ordered Sn0.75Ge0.25O2 [Cmmm, #65]
functional: GGA-PBE
G_VRH: 90.68 GPa
isotropic Young's modulus in the Voigt–Reuss–Hill (VRH) scheme: 232.4 GPa
νH: 0.282
polycrystalline longitudinal elastic wave velocity vl: 6.779 km s⁻¹
shear sound speed (polycrystalline): 3.738 km s⁻¹
Debye temperature ΘD from the average sound velocity: 543.6 K

In2GaP2Sb [P3m1]
functional: PET-OMAD-S (machine-learned potential)
G_VRH: 22.43 GPa
isotropic Young's modulus in the Voigt–Reuss–Hill (VRH) scheme: 59.31 GPa
single-crystal elastic constant C11: 83.12 GPa
single-crystal elastic constant C12: 40.70 GPa
single-crystal elastic constant C13: 35.69 GPa
single-crystal elastic constant C33: 113.7 GPa

Co3Cu5 [P2/m]
functional: EAM (force field)
G_VRH: 58.62 GPa
isotropic Young's modulus in the Voigt–Reuss–Hill (VRH) scheme: 153.3 GPa
νH: 0.307
polycrystalline longitudinal elastic wave velocity vl: 4.869 km s⁻¹
shear sound speed (polycrystalline): 2.567 km s⁻¹
Debye temperature ΘD from the average sound velocity: 378.1 K

Li4AgAlSn2 [C2/m]
functional: PET-OMAD-S (machine-learned potential)
G_VRH: 17.39 GPa
isotropic Young's modulus in the Voigt–Reuss–Hill (VRH) scheme: 44.68 GPa
νH: 0.285
polycrystalline longitudinal elastic wave velocity vl: 3.635 km s⁻¹
shear sound speed (polycrystalline): 1.994 km s⁻¹
Debye temperature ΘD from the average sound velocity: 248.1 K

MnFePtNi5 [Immm, #71]
functional: MACE-MPA-0 (machine-learned potential)
G_VRH: 97.99 GPa
isotropic Young's modulus in the Voigt–Reuss–Hill (VRH) scheme: 253.1 GPa
ω_max(Γ) of the simulation cell: 268.4 cm-1
configurational energy (Amm2 ordering taken as zero): 0.809 meV per atom
νH: 0.292
polycrystalline longitudinal elastic wave velocity vl: 5.665 km s⁻¹

Mg3CdSe2Te2 [Pmmm, #47]
functional: PET-OMat-S (machine-learned potential)
G_VRH: 31.50 GPa
isotropic Young's modulus in the Voigt–Reuss–Hill (VRH) scheme: 78.20 GPa
νH: 0.241
polycrystalline longitudinal elastic wave velocity vl: 4.276 km s⁻¹
shear sound speed (polycrystalline): 2.497 km s⁻¹
Debye temperature ΘD from the average sound velocity: 283.5 K

CaGa5 [F-43m]
functional: MACE-MPA-0 (machine-learned potential)
G_VRH: 7.48 GPa
isotropic Young's modulus in the Voigt–Reuss–Hill (VRH) scheme: 21.14 GPa
single-crystal elastic constant C11: 57.81 GPa
single-crystal elastic constant C12: 32.14 GPa
single-crystal elastic constant C44: 5.12 GPa
νH: 0.413

Ta5NbN3 [Cm, #8]
functional: PET-MAD-S 1.6 (machine-learned potential)
G_VRH: 109.1 GPa
isotropic Young's modulus in the Voigt–Reuss–Hill (VRH) scheme: 284.1 GPa
νH: 0.302
polycrystalline longitudinal elastic wave velocity vl: 5.179 km s⁻¹
shear sound speed (polycrystalline): 2.758 km s⁻¹
Debye temperature ΘD from the average sound velocity: 386.5 K

RuRhAl [I4mm, #107]
functional: PET-OMat-S (machine-learned potential)
G_VRH: 80.31 GPa
isotropic Young's modulus in the Voigt–Reuss–Hill (VRH) scheme: 213.4 GPa
single-crystal elastic constant C11: 311.9 GPa
single-crystal elastic constant C12: 119.5 GPa
single-crystal elastic constant C13: 194.6 GPa
single-crystal elastic constant C33: 226.9 GPa

Cd6Se5Te [P3m1, #156]
functional: SevenNet-0 (machine-learned potential)
G_VRH: 11.44 GPa
isotropic Young's modulus in the Voigt–Reuss–Hill (VRH) scheme: 31.45 GPa
single-crystal elastic constant C11: 56.81 GPa
single-crystal elastic constant C12: 35.90 GPa
single-crystal elastic constant C13: 31.20 GPa
single-crystal elastic constant C33: 65.61 GPa

Sr4P2O [I4/mmm], on the lattice of Sr4As2O
functional: GGA-PBE
G_VRH: 30.04 GPa
isotropic Young's modulus in the Voigt–Reuss–Hill (VRH) scheme: 72.51 GPa
single-crystal elastic constant C11: 96.67 GPa
single-crystal elastic constant C12: 12.60 GPa
single-crystal elastic constant C13: 18.94 GPa

V2TaMoO8 [Cmmm, #65]
functional: SevenNet-0 (machine-learned potential)
G_VRH: 51.66 GPa
isotropic Young's modulus in the Voigt–Reuss–Hill (VRH) scheme: 141.7 GPa
νH: 0.371
polycrystalline longitudinal elastic wave velocity vl: 6.390 km s⁻¹
shear sound speed (polycrystalline): 2.889 km s⁻¹
Debye temperature ΘD from the average sound velocity: 431.8 K

Ta2NbCN2 [P3m1, #156]
functional: PET-OMAD-S (machine-learned potential)
G_VRH: 177.6 GPa
isotropic Young's modulus in the Voigt–Reuss–Hill (VRH) scheme: 443.9 GPa
single-crystal elastic constant C11: 510.5 GPa
single-crystal elastic constant C12: 165.4 GPa
single-crystal elastic constant C13: 163.6 GPa
single-crystal elastic constant C33: 673.1 GPa

LiAgCl2 [R3m, #160]
functional: optB88-vdW
G_VRH: 3.99 GPa
isotropic Young's modulus in the Voigt–Reuss–Hill (VRH) scheme: 11.37 GPa
single-crystal elastic constant C11: 27.63 GPa
single-crystal elastic constant C12: 19.24 GPa
single-crystal elastic constant C13: 24.28 GPa

GaY3N4 [P-43m, #215]
functional: GGA-PBE
G_VRH: 33.31 GPa
isotropic Young's modulus in the Voigt–Reuss–Hill (VRH) scheme: 91.22 GPa
single-crystal elastic constant C11: 141.3 GPa
single-crystal elastic constant C12: 103.6 GPa
single-crystal elastic constant C44: 48.71 GPa

PtPdNiSi6 [Imm2, #44]
functional: PET-OMat-S (machine-learned potential)
G_VRH: 13.85 GPa
isotropic Young's modulus in the Voigt–Reuss–Hill (VRH) scheme: 40.19 GPa
νH: 0.451
polycrystalline longitudinal elastic wave velocity vl: 4.926 km s⁻¹
shear sound speed (polycrystalline): 1.477 km s⁻¹
Debye temperature ΘD from the average sound velocity: 201.6 K

SiSn [P63mc]
functional: GFN1-xTB (tight binding)
G_VRH: 22.25 GPa
isotropic Young's modulus in the Voigt–Reuss–Hill (VRH) scheme: 59.76 GPa
ΔE relative to Pmm2: 135.8 meV per atom
νH: 0.343
Vickers hardness (empirical model): 3.360 GPa
polycrystalline longitudinal elastic wave velocity vl: 4.581 km s⁻¹

Cu2InGaO4 [P-3m1]
functional: GGA-PBEsol
G_VRH: 43.65 GPa
isotropic Young's modulus in the Voigt–Reuss–Hill (VRH) scheme: 119.1 GPa
single-crystal elastic constant C11: 188.4 GPa
single-crystal elastic constant C12: 86.46 GPa
single-crystal elastic constant C33: 414.2 GPa

CaMgS2 [R-3m]
functional: GGA-PBEsol
G_VRH: 43.97 GPa
isotropic Young's modulus in the Voigt–Reuss–Hill (VRH) scheme: 108.9 GPa
single-crystal elastic constant C11: 125.1 GPa
single-crystal elastic constant C12: 40.64 GPa
single-crystal elastic constant C13: 42.06 GPa

Al3PSb2 [P3m1, #156]
functional: GGA-PBEsol
G_VRH: 30.38 GPa
isotropic Young's modulus in the Voigt–Reuss–Hill (VRH) scheme: 78.16 GPa
single-crystal elastic constant C11: 103.6 GPa
single-crystal elastic constant C12: 42.72 GPa
single-crystal elastic constant C13: 32.70 GPa
single-crystal elastic constant C33: 126.1 GPa

ordered Sn0.5Ge0.25Si0.25 [R3m, #160]
functional: PET-OMAD-S (machine-learned potential)
G_VRH: 18.94 GPa
isotropic Young's modulus in the Voigt–Reuss–Hill (VRH) scheme: 50.45 GPa
single-crystal elastic constant C11: 72.29 GPa
single-crystal elastic constant C12: 33.17 GPa
single-crystal elastic constant C13: 37.70 GPa
single-crystal elastic constant C33: 94.21 GPa

CdCu5O6 [P3m1]
functional: MACE-MPA-0 (machine-learned potential)
G_VRH: 14.51 GPa
isotropic Young's modulus in the Voigt–Reuss–Hill (VRH) scheme: 41.79 GPa
single-crystal elastic constant C11: 140.4 GPa
single-crystal elastic constant C12: 117.0 GPa
single-crystal elastic constant C13: 93.64 GPa
single-crystal elastic constant C33: 152.0 GPa

Sr2ZrSnO6 [C2/m, #12]
functional: rigid-ion Morse (force field)
G_VRH: 76.29 GPa
isotropic Young's modulus in the Voigt–Reuss–Hill (VRH) scheme: 196.8 GPa

ordered Cd0.5Zn0.5Se [P-4m2, #115]
functional: GGA-PBEsol
G_VRH: 20.70 GPa
isotropic Young's modulus in the Voigt–Reuss–Hill (VRH) scheme: 55.54 GPa
ΔE relative to R3m: -11.75 meV per atom
νH: 0.342
polycrystalline longitudinal elastic wave velocity vl: 3.944 km s⁻¹